Within LDA + Kubo-Greenwood on PBEsol geometries, randomly placed Mo atoms on Al sites in CuAl2 (space group I4/mcm) (11.9 per 100 lattice sites, or 18% of the Al sites, atoms at rest, averaged over directions) (remark: a cell changed shape, which a film might not allow) is found to have a residual (zero-temperature) resistivity of 130 micro-ohm cm and a residual electrical resistivity normalized by defect concentration of 11 μΩ cm per % of sites. Within PBEsol + Kubo-Greenwood, randomly placed Ti atoms on Ru sites in Ru (space group P63/mmc) (12.0 per 100 lattice sites, atoms at rest, averaged over directions) is found to have a residual (zero-temperature) resistivity of 45.1 micro-ohm cm and a residual electrical resistivity normalized by defect concentration of 3.8 μΩ cm per % of sites. Within PBEsol + Kubo-Greenwood, a random distribution of Mo on the Zr sublattice of NZr (space group Fm-3m, no. 225) (2.9 per 100 lattice sites, or 6% of the Zr sites, atoms at rest, averaged over directions) is found to have a residual (zero-temperature) resistivity of 25.6 micro-ohm cm and a residual electrical resistivity normalized by defect concentration of 8.9 μΩ cm per % of sites. Within LDA + Kubo-Greenwood on PBEsol geometries, B atoms dispersed at random in the lattice interstices of Co (space group P6₃/mmc, no. 194) (6.2 per 100 lattice sites, begun with parallel moments, atoms at rest, averaged over directions, two spin channels in parallel) (remark: not checked against measurements; spin mixing could raise it; functionals differ widely on it; many defects may have changed form on relaxing; not fully relaxed) is found to have a residual (zero-temperature) resistivity of 23.8 micro-ohm cm and a residual electrical resistivity normalized by defect concentration of 3.8 μΩ cm per % of sites. Ti₆₀Al₁₅O₂₅ as a non-crystalline solid (melt-quenched, atoms at rest) was studied in PBEsol + Kubo-Greenwood (remark: the same calculation in r2SCAN missed its lab check on glasses; a learned potential made the glass), where its residual electrical resistivity ρ_res equals 223 micro-ohm cm. Within PBEsol + Kubo-Greenwood, amorphous Ru36W54C10 (melt-quenched, atoms at rest) (remark: the same calculation in r2SCAN missed its lab check on glasses; a learned potential made the glass) is found to have a residual electrical resistivity ρ_res of 130 micro-ohm cm. Randomly placed F atoms on Si sites in NiSi (space group Pnma) (6.2 per 100 lattice sites, or 12% of the Si sites, atoms at rest, averaged over directions) was studied in LDA + Kubo-Greenwood on PBEsol geometries (remark: many defects may have changed form on relaxing; a cell changed shape, which a film might not allow), where its residual (zero-temperature) resistivity equals 142 micro-ohm cm and its residual electrical resistivity normalized by defect concentration equals 23 μΩ cm per % of sites. Ta₇₂Ti₁₈N₁₀ as a non-crystalline solid (melt-quenched, atoms at rest) was studied in PBEsol + Kubo-Greenwood (remark: the same calculation in r2SCAN missed its lab check on glasses; a learned potential made the glass), where its residual electrical resistivity ρ_res equals 143 micro-ohm cm. Within PBEsol + Kubo-Greenwood, amorphous Ti36Si24O40 (melt-quenched, atoms at rest) (remark: the same calculation in r2SCAN missed its lab check on glasses; the true value may be far higher, owing to localization; glasses richer in Si come out far too low; its elements have begun to separate, so it may depend on the cell's size; a learned potential made the glass) is found to have a residual electrical resistivity ρ_res of 355 micro-ohm cm. Within PBEsol + Kubo-Greenwood, a random distribution of F on the W sublattice of W (space group Im-3m, no. 229) (12.0 per 100 lattice sites, atoms at rest, averaged over directions) (remark: spin-orbit coupling, which is left out, would probably raise it; the lattice partly rebuilt itself on relaxing) is found to have a residual (zero-temperature) resistivity of 109 micro-ohm cm and a residual electrical resistivity normalized by defect concentration of 9.1 μΩ cm per % of sites. Within r²SCAN + Kubo-Greenwood on PBEsol geometries, vacancies created by randomly removing Ti atoms in Si₃Ti₅ (space group P6₃/mcm, no. 193) (6.2 per 100 lattice sites, or 10% of the Ti sites, begun with parallel moments, atoms at rest, averaged over directions, two spin channels in parallel) (remark: spin mixing could raise it; the host has few or slow carriers, so it may be off severalfold; some moments ended antiparallel, which may not be the lowest order; this functional tends to overestimate metals' moments; relaxed without spin) is found to have a residual (zero-temperature) resistivity of 261 micro-ohm cm and a residual electrical resistivity normalized by defect concentration of 42 μΩ cm per % of sites. Within LDA + Kubo-Greenwood on PBEsol geometries, a random distribution of Al on the Si sublattice of CoSi₂ (space group Fm-3m, no. 225) (5.8 per 100 lattice sites, or 9% of the Si sites, atoms at rest, averaged over directions) (remark: the extrapolation to zero broadening is over 20% unsure) is found to have a residual (zero-temperature) resistivity of 8.0 micro-ohm cm and a residual electrical resistivity normalized by defect concentration of 1.4 μΩ cm per % of sites. Antisite mixing between the sublattices of Al₃Pt₂ (space group P-3m1, no. 164) (long-range order parameter 0.00, where 1 is ordered and 0 random, atoms at rest, averaged over directions) was studied in PBEsol + Kubo-Greenwood (remark: not checked against measurements; the lattice partly rebuilt itself on relaxing; a cell changed shape, which a film might not allow; not fully relaxed), where its residual (zero-temperature) resistivity equals 156 micro-ohm cm. Within LDA + Kubo-Greenwood on PBEsol geometries, randomly placed S atoms on Mo sites in Mo (space group Im-3m) (6.0 per 100 lattice sites, atoms at rest, averaged over directions) is found to have a residual (zero-temperature) resistivity of 49.1 micro-ohm cm and a residual electrical resistivity normalized by defect concentration of 8.2 μΩ cm per % of sites. Ir₃₆Ta₅₄N₁₀ as a non-crystalline solid (melt-quenched, atoms at rest) was studied in PBEsol + Kubo-Greenwood (remark: the same calculation in r2SCAN missed its lab check on glasses; not fully relaxed; a learned potential made the glass), where its residual electrical resistivity ρ_res equals 179 micro-ohm cm. Within LDA + Kubo-Greenwood on PBEsol geometries, antisite mixing between the sublattices of CaSi (space group Cmcm, no. 63) (long-range order parameter 0.75, where 1 is ordered and 0 random, atoms at rest, averaged over directions) (remark: not checked against measurements; the true value may be far higher, owing to localization; the host has few or slow carriers, so it may be off severalfold; the lattice partly rebuilt itself on relaxing; a cell changed shape, which a film might not allow) is found to have a residual (zero-temperature) resistivity of 535 micro-ohm cm. Within PBEsol + Kubo-Greenwood, Ru₃₆Ta₂₄C₄₀ as a non-crystalline solid (melt-quenched, atoms at rest) (remark: the same calculation in r2SCAN missed its lab check on glasses; some light atoms bonded to each other; a learned potential made the glass) is found to have a residual electrical resistivity ρ_res of 207 micro-ohm cm. Ru₄₅Mo₃₀N₂₅ as a non-crystalline solid (melt-quenched, atoms at rest) was studied in LDA + Kubo-Greenwood on PBEsol geometries (remark: the same calculation in r2SCAN missed its lab check on glasses; a learned potential made the glass), where its residual electrical resistivity ρ_res equals 140 micro-ohm cm. Randomly placed Ni atoms on Al sites in Al (space group Fm-3m) (2.9 per 100 lattice sites, atoms at rest, averaged over directions) was studied in r²SCAN + Kubo-Greenwood on PBEsol geometries, where its residual (zero-temperature) resistivity equals 4.6 micro-ohm cm and its residual electrical resistivity normalized by defect concentration equals 1.6 μΩ cm per % of sites. Antisite mixing between the sublattices of AlRu (space group Pm-3m, no. 221) (long-range order parameter 0.51, where 1 is ordered and 0 random, begun with parallel moments, atoms at rest, averaged over directions, two spin channels in parallel) was studied in LDA + Kubo-Greenwood on PBEsol geometries (remark: not checked against measurements; spin mixing could raise it; relaxed without spin), where its residual (zero-temperature) resistivity equals 223 micro-ohm cm. A random distribution of Cu on the Rh sublattice of Rh (space group Fm-3m, no. 225) (2.9 per 100 lattice sites, atoms at rest, averaged over directions) was studied in PBEsol + Kubo-Greenwood, where its residual (zero-temperature) resistivity equals 7.4 micro-ohm cm and its residual electrical resistivity normalized by defect concentration equals 2.6 μΩ cm per % of sites. Within PBEsol + Kubo-Greenwood, a random distribution of S on the Ir sublattice of Ir (space group Fm-3m, no. 225) (2.9 per 100 lattice sites, atoms at rest, averaged over directions) (remark: not fully relaxed) is found to have a residual (zero-temperature) resistivity of 14.4 micro-ohm cm and a residual electrical resistivity normalized by defect concentration of 5.0 μΩ cm per % of sites. A random distribution of Ru on the W sublattice of CW (space group P-6m2, no. 187) (2.9 per 100 lattice sites, or 6% of the W sites, atoms at rest, averaged over directions) was studied in r²SCAN + Kubo-Greenwood on PBEsol geometries (remark: over 15% unsure, as the sampled cells differ; the extrapolation to zero broadening is over 20% unsure; the cells have too few levels near the Fermi level for a sure extrapolation), where its residual (zero-temperature) resistivity equals 118 micro-ohm cm and its residual electrical resistivity normalized by defect concentration equals 40 μΩ cm per % of sites. amorphous Ta36Si54C10 (melt-quenched, atoms at rest) was studied in PBEsol + Kubo-Greenwood (remark: the same calculation in r2SCAN missed its lab check on glasses; glasses richer in Si come out far too low; some light atoms bonded to each other; a learned potential made the glass), where its residual electrical resistivity ρ_res equals 170 micro-ohm cm.